We ran harmonic transition-state theory on r²SCAN+rVV10//rev-vdW-DF2 on the elementary step Ru(PF2)(PF3)2* + * → Ru(PF3)2* + PF2* on Ru(0001) (remark: the same calculation in rev-vdW-DF2 missed its lab check on barriers) and found that its 200 °C forward rate constant, log10(k/s⁻¹) is 5.8, its 300 °C forward rate constant, log10(k/s⁻¹) is 6.9, its 400 °C forward rate constant, log10(k/s⁻¹) is 7.7 and its log₁₀(k_−1/s⁻¹), reverse step, per site with θ = 1 for each reacting adsorbate, T = 300 °C is 7.4. We ran B2GP-PLYP-D3(BJ)//ωB97X-D3(BJ) on the gas-phase dissociative electron attachment e⁻ + MgCl(OH) → Mg(OH)⁻ + Cl (remark: not checked against measurements) and found that its thermodynamic threshold energy at 0 K is 3.67 eV. When a Zn atom (neighbours O at 1.91, 1.95 and 1.95 Å; nearest metal Zn at 2.77 Å; 3.96 Å from the defect) at an O vacancy holding one H (charge 0; as H on metal; the missing O was bonded to 4 Zn; nearest metals Zn at 1.8 Å, Zn at 1.8 Å, Zn at 2.2 Å, Zn at 2.7 Å and Zn at 3.3 Å) in amorphous Ga-Zn mixed oxide with a molar Ga-to-Zn ratio of 1:5 is calculated with HSE06 on r²SCAN geometries (remark: a learned potential made the glass; it may ionize in a larger cell; this form is never the stable one in HSE06), the local s spin magnetization inside the PAW sphere is 0.045 electrons, the p contribution to the atom's net spin in its projector augmented-wave (PAW) sphere is 0.052 electrons and the d-orbital spin population in the atom's PAW sphere is 0.011 electrons. We ran r²SCAN+rVV10 on atomic Cl adsorbed on fluorinated rutile GeO2(110), with 5.6 terminal F and 5.6 bridging F per nm² (adsorbate surface density 0.93 × 10¹⁸ m⁻²) (remark: not checked against measurements; depends on the slab's thickness) and found that its electronic adsorption energy ΔE_ads, exothermic negative is -0.20 eV and its adsorption energy with respect to 1/2 Cl2(g) is 1.11 eV. When an O atom (neighbours Ga at 1.84 Å (which has 4 O), Zn at 1.91 Å (4 O), Zn at 1.99 Å (5 O); 2.96 Å from the defect) at an O vacancy holding one H (charge 0; as H on metal; the missing O was bonded to 3 Ga; nearest metals Ga at 1.5 Å, Ga at 2.0 Å, Ga at 2.7 Å, Zn at 2.8 Å and Zn at 3.4 Å) in amorphous Ga-Zn mixed oxide with a molar Ga-to-Zn ratio of 2:1 is calculated with r²SCAN (remark: not checked against measurements; a learned potential made the glass; this form is never the stable one in HSE06), the Fermi contact coupling A_iso of ¹⁷O is -63.2 MHz, the smallest-magnitude principal value of the ¹⁷O hyperfine tensor is -46.9 MHz, the intermediate-magnitude principal value of the ¹⁷O hyperfine tensor is -47.1 MHz and the oxygen-17 principal hyperfine parameter A of largest magnitude is -95.5 MHz. We ran ωB97M-V//r²SCAN+rVV10 on the reaction C4H11N* → C4H8 + H2N* + H* at a full inhibitor layer of butylamine (bound by BuNH2 → C4H11N*; 1.7 per nm²) on amorphous Si3N4 with surface densities of 4.3 NH2 and 4.3 NH per nm² (1.16 nm² surface unit cell) (remark: r2SCAN+rVV10 missed its lab check on layers' densities and losses; its edge-sharing tetrahedra may be unusually reactive; one patch of a glass that a learned potential made; other bonds change too; the initial surface has a lower form; the slab has a lower form) and found that its activation energy E_a is 1.32 eV, its reaction energy excluding product desorption is -0.67 eV and its energy of reaction to the separated products is -0.14 eV. When shear displacement of 1/2[1-10] across the (111) slip plane in GaP (F-43m) (shuffle set, 2% biaxial tensile strain in the slip plane) is calculated with PBEsol on r²SCAN geometries (remark: not checked against measurements), the unstable stacking-fault energy, relaxed only along the normal is 1419 mJ/m². When the gas-phase reaction Hf(CH3O)(MeCp)2(CH3) + C6H5OH → Hf(OC6H5)(CH3O)(MeCp)(CH3) + MeCpH (second reactant: a molecular model of a phenolic hydroxyl; surface modeled: an oxidised carbon mask, or a resist; MeCpH: 1-methylcyclopentadiene) is calculated with PW6B95-D3(BJ)//ωB97X-D3(BJ) (remark: not checked against measurements; part of the path wasn't followed, so the barrier may be higher), the ΔH‡ (298 K, singlet path, vs. separated reactants) is 60.8 kJ mol⁻¹. We ran r²SCAN+rVV10 on (ethylcyclopentadienyl)(pyrrolyl)ruthenium adsorbed on a-HfO2 (6.7 OH/nm²) (1.19 nm² surface unit cell) (remark: one patch of a glass that a learned potential made) and found that its shortest adsorbate–surface N–Hf distance (N of the adsorbate, Hf of the surface) is 2.43 Å and its net Bader charge of the adsorbed molecule is 0.04 e. When the reaction BI* + H* → HI* + B* on Mo(321) is calculated with optB88-vdW//rev-vdW-DF2 (remark: the same calculation in rev-vdW-DF2 missed its lab check; only an estimate, as no saddle converged; the top lies below the separated reactants or products), the reaction barrier referenced to the separately adsorbed reactants is 0.51 eV. We ran PBE0-D3(BJ)/SMD//B3LYP-D4 on hydrolysis of Si(OH)3–NHCH3 (a cluster mimicking SiCN) at the Si–N bond promoted by H3PO4(aq) (explicit solvation by 3 further H2O, 1 mol dm⁻³ etchant, by an associative mechanism) (remark: this method missed its lab check; ωB97M-V's Si-N barriers are far below those from measured etch rates) and found that its Gibbs free energy of activation ΔG‡ at 25 °C for the greatest climb from the reactants or any previously reached minimum (whether or not on the path) is 38.7 kJ mol⁻¹ and its log10 of the Eyring rate constant per bond (s⁻¹) at 25 °C and 1 M etchant is 6.0. When Lu2NiSn6 (Cmmm) (r2SCAN structure, axes a < c < b) is calculated with r²SCAN, the ⟨v_F⟩ is 8.51 ×10⁵ m/s. When the reaction SiH2Cl2(g) → SiH2Cl* + Cl* (dissociative adsorption; SiH2Cl goes to the Si atom and Cl to the Ga atom) at the two atoms of one dimer (bare Si and bare Ga) on H-terminated Si(001)-(2×1) except at the reaction site (surface cell area 2.36 nm²) is calculated with r²SCAN+rVV10, the R(Si-Si) in the transition-state geometry, new bond is 2.74 Å, the TS distance between the Cl and Ga atoms that become bonded is 2.48 Å, the TS bond length of the Si–Cl bond that is cleaved is 2.22 Å and the minimum possible magnitude of the imaginary frequency at the saddle point is 103 1/cm. We ran r²SCAN-D4//ωB97X-D3(BJ) on electron-impact cracking of CrOCl2 gas to CrCl2⁺ + O + 2e⁻ (remark: not checked against measurements) and found that its thermodynamic threshold energy at 0 K is 14.58 eV. When O vacancy with 2 added H atoms near the amorphous Al2O3/amorphous InGaZn4O7 interface (1.0 Å into the a-InGaZn4O7 from interface 1) is calculated with HISS (remark: one site in one model; shallow levels aren't counted; the passivant doesn't stay bonded at the defect), the stable defect charge at E_F − E_V = 0, with E_V that of a-InGaZn4O7 is 4 e and the most stable charge state when E_F lies at the CBM of a-InGaZn4O7 is 2 e. When a Si atom (in F3Si; bonded to 3 F, and to C of the surface) of reacted SiF4 (split into CH3F3Si (with CH3 from the slab, with no bond to the surface) and F (on Si)) on low-cristobalite SiO2 (101) facet carrying trimethylsilyloxy groups at 2.4/nm² and OH at 2.4/nm² (adsorbed at a surface density of 0.61 × 10¹⁴ per cm²) is calculated with HSE06 ΔSCF on r²SCAN+rVV10 geometries (remark: its lab check passed, but had no case like this; one of several forms of this termination; other products may be lower), the Si 2p3/2 binding energy (referenced to the vacuum level of the adsorbate-free surface, calibrated to one measured line) is 108.84 eV and the Si 2p3/2 binding energy shift relative to the substrate peak is 0.97 eV.